DFT results

Calculations on HgZn₃Te₂S₂ in Cm with PET-OMAD-S (machine-learned potential) yield a cell volume per atom of 24.9 Å3/atom.

With Stillinger-Weber (force field), we obtain for CdHg2S3 in I-4m2 a second-order elastic constant C44 of 34.30 GPa, a ν_VRH of 0.306, a longitudinal sound velocity vl (polycrystalline) of 3.950 km/s, a speed of sound (shear waves, polycrystal) of 2.089 km/s and a Debye characteristic temperature from elastic data of 237.7 K.

With WC, we obtain for TaMo in Fd3̄m a near-Fermi-level density of states (DOS, window half-width ≈ 0.2 eV) of 0.715 states/eV per atom and an avg. Fermi velocity vF of 6.735 10⁵ m/s.

Calculations on ErScO₂ in R3̄m with DFT-HSE06 yield a cell volume per atom of 16.8 Å3/atom.

Calculations on SrCa₃Te₂S₂ in Cmmm with PET-MAD-S 1.6 (machine-learned potential) yield a speed of sound (shear waves, polycrystal) of 2.850 km/s and a Debye characteristic temperature from elastic data of 305.6 K.

Calculations on KLiMgTe₂ in I4̄m2 with DFT-PBEsol yield a calculated Eg of 2.15 eV.

With BLYP, we obtain for Ca2In3GaTe8 in Pm (+1.2% biaxial strain in the (010) plane) a cell volume per atom of 39.5 Å3/atom.

With DFT-PBEsol, we obtain for Na₃AgLi₂Sb₂ in P3m1 a bulk modulus B0 of 29 GPa.

Calculations on SnTe (tin telluride) in Pnma ((100) biaxial strain, ε = -1%) with DFT-HSE06 yield a calculated Eg of 0.29 eV. In the lab, unstrained SnTe (NaCl type, Fm-3m) shows a band gap of 0.18 eV (300 K).

Calculations on Ba₃P₂Se₈ in R3̄m with DFT-r2SCAN (remark: without LO-TO splitting) yield a maximum zone-center phonon frequency (no LO-TO splitting) of 446 cm-1.

With DFT-r2SCAN, we obtain for WTiSi3C5 in P3m1 (-0.8% uniaxial strain along [11-20]) a cell volume per atom of 11.4 Å3/atom.

With DFT-r2SCAN, we obtain for Ba₄P₂ClBr in P2/m a ⟨dNN⟩ (Ba site, 6-fold coordination) of 3.329 Å.